DFT results

1. [Co(C₄H₅O₆)(H₂O)₄]²⁺(aq) ⇌ [Co(C₄H₄O₆)(H₂O)₄]⁺(aq) + H⁺(aq), ligand, in any protonation state: L-tartrate: LC-ωPBE-D3(BJ)/SMD//B3LYP-D4 with no outer waters and a literature proton hydration energy (remark: the same calculation in ωB97M-V/SMD missed its lab check; the method's mean absolute error on like measurements is 4.1 log units) acid dissociation constant (pKa) at 25 °C -6.5
2. amorphous Si₃N₄ with surface concentrations [F] = 4.3 nm⁻² and [NH] = 4.3 nm⁻², etch step (*N)3SiF + HF(g) + HF(g) → (*N)2SiF2 + *NH + HF(g) (HF breaking the Si-N back bond, with a second HF as the proton's relay), cleavage of the 1.80 Å bond of the Si initially coordinated by F at 1.58 Å and N at 1.73, 1.77 and 1.80 Å, cell area 1.16 nm²: RPBE//r²SCAN+rVV10 (remark: not checked against measurements; one patch of a glass that a learned potential made; one site of one small amorphous model; the surface is metastable, as it has a lower form) ΔE_ads of the co-adsorbed reactant pair (negative if favorable) -0.57 eV
3. amorphous 4:1:1 indium-gallium-zinc oxide, O atom (bonded to 3 In and 1 Zn; 3.99 Å from the defect) at interstitial H (charge -1; as a hydroxyl; nearest metals In at 2.5 Å, In at 2.5 Å, Zn at 2.5 Å, In at 2.8 Å and In at 3.0 Å): HSE06 on r²SCAN geometries (remark: such values missed their lab check; a learned potential made the glass; metals trap two of the electrons, and in HSE06 such forms are almost never as stable as charge +1; includes a lasting rearrangement of the glass) ¹⁷O quadrupole coupling constant (C_Q) -2.16 MHz
4. monoclinic HfO₂, complex of N at the O position and a vacant O site, at O sites with 4 Hf neighbors (average 2.20 Å) and 3 Hf neighbors (average 2.08 Å), spin moment 0 μB in the +1 charge state and 1 μB in the 0 charge state: r2SCAN meta-GGA (remark: this method missed its lab check) (+/0) donor level above the valence band 3.25 eV, (+/0) donor level below the conduction band 1.33 eV
5. the gas-phase ligand exchange Ta(CH3O)5 + AlCl3 → Ta(CH3O)4Cl + Al(CH3O)Cl2: PBE0-D3(BJ)//ωB97X-D3(BJ) (remark: not checked against measurements) 298 K enthalpy of the transition structure for elementary step 1 of 2 on the singlet PES relative to infinitely separated reactants -161.4 kJ/mol
6. regular C-C bond with added F near the SiO₂/4H-SiC interface (polar faces, model 4), 1.1 Å inside 4H-SiC from interface 1, SiO₂/4H-SiC on the (0001) Si face: HISS (remark: one site in one model; the passivant doesn't stay bonded at the defect; the defect moves or rebonds away from this site; not checked against measurements) binding energy of F relative to a free F atom (positive if bound), charge state 0 before and after binding 1.72 eV, energy gained on binding a free F atom with the Fermi level at the top of the 4H-SiC valence band 3.52 eV
7. the gas-phase protolysis SiCl(CH3)3 + HBr → SiBr(CH3)3 + HCl: r²SCAN-D4//ωB97X-D3(BJ) (remark: the same calculation in ωB97M-V missed its lab check on activation energies) enthalpy barrier at 298 K with respect to the free reactants on the singlet potential energy surface 127.7 kJ/mol
8. reaction WOF4* + Si* → WOF3* + SiF* on Si-terminated tetragonal WSi2(112) precovered with 12.9 O per nm², lateral cell area: 1.24 nm²: harmonic transition-state theory on optB88-vdW//rev-vdW-DF2 (remark: the same calculation in rev-vdW-DF2 missed its lab check on clean surfaces' barriers; the surface itself rearranges; it may split as it lands; the layer rearranges into a higher form than its reference, and a lower one may exist; the barrier may be too high, as the path starts above the reactants' lowest state; may include a further rebuilding of the surface) log10 of the forward rate coefficient in s⁻¹ per surface site at 200 °C, for unit coverages of the reactants -18.9, log10 of the forward rate coefficient in s⁻¹ per surface site at 300 °C, for unit coverages of the reactants -13.3, log10 of the forward rate coefficient in s⁻¹ per surface site at 400 °C, for unit coverages of the reactants -9.4
9. atomic Co adsorbed on Co/Si-terminated CoSi(100) precovered with 15.4 Si per nm², lateral cell area: 1.56 nm²: r²SCAN+rVV10//rev-vdW-DF2 (remark: the same calculation in rev-vdW-DF2 missed its lab check on clean surfaces; the surface itself rearranges; the energy of spin polarization is rev-vdW-DF2's; the layer is metastable; the slab's lower magnetic state isn't used; the clean surface's cell may differ in width) E_ads − E_ads(clean surface), positive if weaker -2.30 eV
10. bixbyite In₂O₃, Al at the In position, charge +1, C2 symmetry, local vibrational mode: the highest of 2, mostly of atoms other than the defect's Al, in a phonon gap: HSE06 at r²SCAN's lattice (remark: its lab check passed, but had no case like this; may lie within the host's longitudinal optical band) harmonic vibrational wavenumber 267 cm^-1
11. Al_Si substitution at the coincidence-site-lattice interface between tetragonal MoSi₂(110) and bcc Ta(110), area per solute 1.06 nm², surface cell ratio 3:7, relative rotation 24.7°, residual Ta strain 1.4% / -3.1%: DFT (PBEsol) (remark: the same calculation in r2SCAN missed its lab check; an idealized interface, with no sites tried inside the Ta; the conductor would break within itself first) Rice-Wang strengthening energy per solute atom (positive = strengthening, negative = embrittling), solute remaining on the MoSi₂ surface -0.42 eV
12. Cl-capped Ge(111) (Cl:Ge = 1:1 in the top layer) carrying 1.6 adsorbed O per nm², reaction H2O(g) → O(surface) + H2(g), A = 1.25 nm² per surface cell: rev-vdW-DF2//r²SCAN+rVV10 (remark: r2SCAN+rVV10 missed its lab check on metals; a rebuilt layer, which a real surface needn't reach) mean energy change of the reaction on going from zero to this coverage 0.66 eV